Q: What does LAK + Landauer transport give for Ag on the Ru site at the Σ3 (112)[11̄0] symmetric tilt grain boundary of CsCl-type RuAl (number of solute atoms per unit GB area = 4.59 nm⁻²) (remark: the same calculation in r2SCAN missed its lab check on pure metals' clean boundaries; the solute hardly binds there; the solute's site lies off the boundary plane; may not be converged)?
A: The specific resistance added to the clean boundary's is 0.315 fΩ m², the specific resistance is 1.01 fΩ m², the mean electron reflection probability is 58.0 % and the Landauer conductance per area is 0.5732 ×10¹⁵ S/m².

Task: estimate the r²SCAN + Landauer transport result for C in the Σ = 5 (210) symmetric tilt boundary of fcc Cu, tilt axis [001] (interstitially segregated, 7.0 solute atoms per square nanometre) (remark: this method missed its lab check on pure metals' clean boundaries).
Answer: specific resistance added to the clean boundary's 0.495 fΩ m², specific resistance 0.637 fΩ m², mean electron reflection probability 42.4 % and Landauer conductance per area 0.6658 ×10¹⁵ S/m²

Q: What does PBEsol + Landauer transport give for the Al-decorated (112̄1)[11̄00] symmetric tilt grain boundary in hcp Ru (substitutional at Ru site, 1.19 solute atoms/nm²) (remark: the same calculation in r2SCAN missed its lab check on pure metals' clean boundaries; may not be converged)?
A: The specific resistance added to the clean boundary's is 0.093 fΩ m², the specific resistance is 0.490 fΩ m², the mean electron reflection probability is 43.3 % and the Landauer conductance per area is 0.8841 ×10¹⁵ S/m².

Q: What does r²SCAN + Landauer transport give for the Ru-decorated Σ5 (310)[001] symmetric tilt grain boundary in bcc Mo (substitutional at Mo site, 3.19 solute atoms/nm²) (remark: this method missed its lab check on pure metals' clean boundaries; may not be converged)?
A: The specific resistance added to the clean boundary's is 0.091 fΩ m², the specific resistance is 0.759 fΩ m², the mean electron reflection probability is 48.2 % and the Landauer conductance per area is 0.6353 ×10¹⁵ S/m².

Q: What does r²SCAN + Landauer transport give for Si at the Σ3 (112)[1-10] symmetric tilt grain boundary in fcc Rh (substituting for Rh, 2.83 solute atoms per nm²) (remark: this method missed its lab check on pure metals' clean boundaries; may not be converged)?
A: The specific resistance added to the clean boundary's is 0.109 fΩ m², the specific resistance is 0.476 fΩ m², the mean electron reflection probability is 52.4 % and the Landauer conductance per area is 1.100 ×10¹⁵ S/m².

Q: What does PBEsol + Landauer transport give for Mn substituting for Ni at the Σ5 (310)[001] symmetric tilt grain boundary in CsCl-type NiAl (3.86 solute atoms per nm²) (remark: the same calculation in r2SCAN missed its lab check on pure metals' clean boundaries; what a magnetic solute adds depends strongly on the functional; may not be converged)?
A: The specific resistance added to the clean boundary's is 0.262 fΩ m², the specific resistance is 0.818 fΩ m², the mean electron reflection probability is 45.2 % and the Landauer conductance per area is 0.5517 ×10¹⁵ S/m².

Q: What does PBEsol + Landauer transport give for Sc at the Σ11 (113)[1-10] symmetric tilt grain boundary in fcc Ir (substituting for Ir, 2.72 solute atoms per nm²) (remark: the same calculation in r2SCAN missed its lab check on pure metals' clean boundaries; may not be converged)?
A: The specific resistance added to the clean boundary's is 0.252 fΩ m², the specific resistance is 0.530 fΩ m², the mean electron reflection probability is 52.1 % and the Landauer conductance per area is 0.9823 ×10¹⁵ S/m².